Simulation summary

Task: estimate the HSE06 result for Ba3NbSbAs2O (space group Pnma).
Answer: calculated E_gap 1.44 eV

Task: estimate the HSE06 result for YScS3 (space group Cmcm).
Answer: calculated E_gap 1.26 eV

Task: estimate the an optimally tuned hybrid (PBE-based) result for Ac2O2Te (space group I4/mmm).
Answer: SR exact-exchange weight from optimal tuning 35.4 % and spread Ω of the Wannier function used in the optimal tuning 3.32 Å²

Task: estimate the r2SCAN result for CaPbBr4 (space group P21/c).
Answer: CBM effective mass 0.99 m0

Q: What does r2SCAN give for LuYCo4 (space group F-43m)?
A: The mean atomic volume is 15.0 Å3/atom.

Q: What does r2SCAN give for ZrGa3 (space group Pm-3m)?
A: The calculated E_gap is 0.00 eV.
Experiment gives ZrGa3 (I4/mmm) a band gap of 0 eV (a metal, no gap).

Task: estimate the r2SCAN+rVV10 result for CuC2N3 (space group Cmcm).
Answer: calculated lowest direct bandgap 2.40 eV

Task: estimate the r2SCAN+rVV10 result for Ge6SiAs4 (space group Cm).
Answer: calculated Kane energy at the minimum direct band gap 0.64 eV